Simulation summary

Crystal	Space group	Case	Functional	Remark	Lowest principal value of the elastic dipole (positive if it expands the crystal) (charge +2, Fermi level at the valence band top) [eV]	Middle principal value of the elastic dipole (positive if it expands the crystal) (charge +2, Fermi level at the valence band top) [eV]	Highest principal value of the elastic dipole (positive if it expands the crystal) (charge +2, Fermi level at the valence band top) [eV]
alpha-quartz GeO2	P3121	interstitial Pt, in the lowest form on its migration path	PBEsol	a rival form or path lies close; not checked against measurements	-1.5	2.0	4.9